First-principles data

When vacancy-ordered double perovskite potassium hexachloropalladate(IV) [Fm-3m] is calculated with r2SCAN with spin-orbit coupling, the band gap with spin-orbit coupling in r2SCAN is 1.31 eV. When monoclinic AuBa$_2$O$_3$ [C2/m] is calculated with HSE06, the theoretical band gap is 2.62 eV. When orthorhombic Cu$_2$LiBr$_3$ [Imm2] is calculated with r2SCAN, the net magnetic moment is 0.00 μB/atom. When B2 AuYb is calculated with PBEsol, the product of λ and the phonons' mean square energy is 13 meV² and the logarithmic mean energy of the phonons that couple is 7.0 meV. We ran DD-r2SCANH with spin-orbit coupling on monoclinic Ra$_2$PbB$_2$O$_6$ [C2/m] and found that its excess of the least direct gap over the band gap by DD-r2SCANH is 0.31 eV. When cubic Ra$_2$AgLiF$_6$ [Fm-3m] is calculated with r2SCAN+rVV10, the net magnetic moment is 0.00 μB/atom. When tetragonal AuVTi$_2$ [P4$_2$/mmc] is calculated with r2SCAN+rVV10, the mean absorption of a small sphere in water from 700 to 1350 nm is 3.5 μm² per μm³ and the mean absorption of a small sphere in water from 400 to 700 nm is 15.8 μm² per μm³. When CsBa2HfS4Cl [I4/mcm] is calculated with r2SCAN+rVV10 (remark: with a line 97% as strong at 141 cm⁻¹), the strongest Raman line between 120 and 400 cm⁻¹ is 194 cm⁻¹. When tetragonal BiAc$_2$Po [P4/mmm] is calculated with r2SCAN, from the Fermi surface, the mean plasma frequency is 3.71 eV. When CaCuH2 [P4/mmm] is calculated with r2SCAN, the formation energy is -0.31 eV/atom. When tetragonal Bi$_2$Pd$_2$Sr [P4/nmm] (wavelength: 633, thickness: 10) is calculated with PBE, for the best-conducting or the mean polarisation, the energy of the lowest plasmon for the best-conducting or the mean polarisation is 10.14 eV. When monoclinic NbOIBr [C2] is calculated with r2SCAN+rVV10, the Fröhlich coupling α of the electrons is 1.45, the binding of the electrons' large polaron is 65.6 meV, the Fröhlich coupling α of the holes is 3.08, the binding of the holes' large polaron is 167.6 meV, the mean energy of the longitudinal polar phonons is 47 meV and the static permittivity behind the polarons is 14.3. When orthorhombic GaLuGeO$_5$ [Pbam] is calculated with r2SCAN, the formation energy is -2.60 eV/atom. When rhombohedral CdBi$_2$PbO$_6$ [R3] is calculated with r2SCAN, the electronic permittivity by r2SCAN is 6.21. When monoclinic Ca$_6$La$_6$O$_{27}$B$_8$ [Cm] is calculated with r2SCAN, static, by perturbation theory, the powder-averaged static d is 1.77 pm/V and the largest static d for like polarisations is 2.62 pm/V. When orthorhombic GeTeS [I2$_1$2$_1$2$_1$] is calculated with r2SCAN, of the electrons alone, at long wavelengths, the birefringence is 0.127 and the refractive index is 2.780. We ran HSE06 on rhombohedral Na$_7$SbS$_6$ [R3] and found that its theoretical least direct gap is 1.72 eV. We ran r2SCAN on tetragonal GaCuCl$_4$ [P-42c] and found that its static dielectric constant is 5.0. We ran r2SCAN on orthorhombic TiNaON [Pmmn] and found that its electrons' least distance to the next band, among the states near their edge is 1.92 eV, its holes' least distance to the next band, among the states near their edge is 0.53 eV and its mean mass of the heavier carrier is 0.64 mₑ. We ran r2SCAN+rVV10 on monoclinic ZnPb$_2$I$_6$ [Pm] and found that its net magnetic moment is 0.00 μB/atom. We ran r2SCAN+rVV10 on Ba3La9AsSe15 [R3] and found that its volume is 27.9 Å³/atom. We ran HSE06 with spin-orbit coupling on hexagonal BiHgRb [P6$_3$/mmc] and found that its band gap by HSE06 with spin-orbit coupling is 0.85 eV and its topological band gap by HSE06 is 0.85 eV. When Ti4InC3 [R-3m] is calculated with r2SCAN, the volume is 12.6 Å³/atom. When trigonal Sn$_2$SBr$_2$ [P-3m1] is calculated with r2SCAN+rVV10, the lowest optical vibration at Γ is 26 cm⁻¹, the highest vibration at Γ, with the longitudinal shift is 228 cm⁻¹ and the mean frequency of the polar vibrations is 26 cm⁻¹.